First-principles data

a (11-20)-oriented InAlP2 surface (space group R3m, No. 160) (6.0 Å film) was studied in DFT (r2SCAN), where its E_surf equals 0.87 J/m².
Within SCAN, cubic perovskite BaMoO3 is found to have an electronic DOS in a window of about ±0.4 eV centered on the Fermi energy of 0.414 states/eV per atom.
Within DFT (PBE), TaMoCo6 (space group Amm2) (remark: doubtful: the average over energy may be far from the value at the Fermi level itself, and can even change the other way) is found to have an electronic DOS in a window of about ±0.4 eV centered on the Fermi energy of 0.946 states/eV per atom.
Within DFT (PBEsol), MgZnSnGeO6 (space group R3) is found to have an orientationally averaged electronic relative permittivity εr,∞ of 4.165, a mean long-wavelength refractive index of 2.041 and a birefringence (ne − no) of -0.084.
Ti2Mo5 (space group C2/m, No. 12) was studied in DFT (r2SCAN), where its electronic DOS in a window of about ±0.2 eV centered on the Fermi energy equals 0.820 states/eV per atom.
A free-standing 2D crystal of PbHgSeTe (space group P6_3mc, No. 186) (1 layer) was studied in PBE+D3(BJ), where its mean nearest-neighbour (NN) spacing equals 2.811 Å, its out-of-plane distance between the outermost atoms equals 5.396 Å and its lattice constant a equals 4.382 Å.
Within DFT (r2SCAN), WGe2 (space group I4/mmm, No. 139) is found to have an electronic DOS in a window of about ±0.2 eV centered on the Fermi energy of 0.215 states/eV per atom and a Fermi velocity averaged over the Fermi surface of 4.738 10⁵ m/s.
Within DFT (PBE), Mo3Fe3Ge2 (space group Pmmm) is found to have an electronic DOS in a window of about ±0.4 eV centered on the Fermi energy of 0.878 states/eV per atom, a spin polarization near the Fermi level of -23.35 % and a maximum site-projected spin moment of 2.334 μB.
Within DFT (PBE), the (10-10) surface of BaCu (space group P63/mmc) (3.9 Å film) is found to have a mean nearest-neighbour (NN) spacing of 2.739 Å, a distance between the top and bottom atomic planes of the slab of 2.527 Å and a separation of the closest pair of atoms of 2.480 Å.
Within DFT (LDA), a (010)-oriented SnGeO4 surface (space group Cmmm, No. 65) (6.6 Å film) is found to have an ionization energy of 8.01 eV.
Within DFT (PBEsol), a (010)-oriented Al2GaAs3 surface (space group Imm2, No. 44) (6.1 Å film) is found to have a CBM depth below vacuum of 4.88 eV.
a (11-20)-oriented Ti2NO surface (space group R-3m, No. 166) (6.0 Å film) was studied in DFT (PBEsol), where its E_surf equals 2.63 J/m².
a (11-20)-oriented HgZn4Se3Te2 surface (space group R3m, No. 160) (6.2 Å film) was studied in DFT (r2SCAN), where its CBM depth below vacuum equals 3.73 eV.
Within DFT (PBEsol), a neutral O interstitial in wurtzite CdO (space group P63mc) (under -1% of biaxial strain in the (0001) plane, 36-atom cell, Cd-rich) is found to have a formation energy of 3.39 eV.
a (11-20)-oriented TiAlO3 surface (space group R3c, No. 161) (5.0 Å film) was studied in DFT (PBEsol), where its mean nearest-neighbour (NN) spacing equals 1.844 Å, its distance between the top and bottom atomic planes of the slab equals 4.051 Å and its separation of the closest pair of atoms equals 1.791 Å.
Within DFT (PBE), HfTaC2 (space group R-3m) is found to have a lattice constant a of 3.216 Å and a cell length c of 15.83 Å.
a (10-10)-oriented CaAgP surface (space group P-62m, No. 189) (12.2 Å film) was studied in DFT (PBE), where its CBM depth below vacuum equals 2.56 eV.
Within PET-OMat-S+D3(BJ) (machine-learned potential), a sheet of SiS2 (space group P42/nmc) (3 layers) is found to have a cleaving energy of 0.32 J/m².
Within DFT (LDA), a (001)-oriented OsO2 surface (space group P4_2/mnm, No. 136) (6.4 Å film) (remark: doubtful: it includes the strain energy of another functional's geometry) is found to have an E_surf of 2.57 J/m².
The (010) surface of HfSiO4 (space group Cmmm) (16.4 Å film) was studied in rSCAN (remark: doubtful: it includes the strain energy of another functional's geometry), where its E_surf equals 1.54 J/m².
Within r2SCAN+rVV10, the (10-10) face of niccolite (NiAs) (15.6 Å film) is found to have an electronic DOS in a window of about ±0.2 eV centered on the Fermi energy of 0.519 states/eV per atom.
A free-standing 2D crystal of BN (space group P-6m2, No. 187) (2 layers) was studied in DFT (PBEsol), where its direction-averaged hole mass mh (harmonic mean) equals 1.298 m₀.
Within DFT (PBEsol), a (110) film of NaI (about 11 Å thick) is found to have an ionization energy of 5.56 eV.
Within vdW-DF-cx, the point defect V(B) (q = 0) in cristobalite-type BPO4 (space group I-4, No. 82) (30-atom cell, from the pure elements) (remark: doubtful: it includes the strain energy of another functional's geometry) is found to have a formation energy of 11.39 eV.
Within revPBE, a (11-20)-oriented TiWC2 surface (space group R-3m, No. 166) (9.1 Å film) is found to have a work function Φ of 4.06 eV.
Within revPBE, a (001)-oriented slab of AuO2 (about 7 Å thick) is found to have an electronic DOS in a window of about ±0.2 eV centered on the Fermi energy of 1.277 states/eV per atom.
Within DFT (PBEsol), a (10-10)-oriented HgZnSe2 surface (space group P6_3mc, No. 186) (3.6 Å film) is found to have a calculated Eg (direct) of 0.976 eV.
GeCO4 (space group Cc, No. 9) was studied in DFT (PBE) (remark: doubtful), where its cell length c equals 4.193 Å and its average distance from Ge to its 4 nearest neighbors equals 1.810 Å.
Within DFT (PBEsol), ScInAl2O6 (space group R3, No. 146) is found to have a bulk modulus B0 of 204 GPa.
a (100)-oriented tetragonal HfO2 surface (14.4 Å film) was studied in HSE06@PBE, where its CBM depth below vacuum equals 1.45 eV. Experimentally, HfO2 (phase not stated) has an electron affinity of 2.7 eV.
Within r2SCAN+rVV10, Cu3In2AlO6 (space group C2/m) (remark: doubtful: it includes the strain energy of another functional's geometry) is found to have an E_form of -1.63 eV atom⁻¹.
Within DFT (PBEsol), the point defect Pt(Rh) in LiRh2As (space group Fm-3m, No. 225) (1 in 16) is found to have an electronic DOS in a window of about ±0.4 eV centered on the Fermi energy of 0.606 states/eV per atom.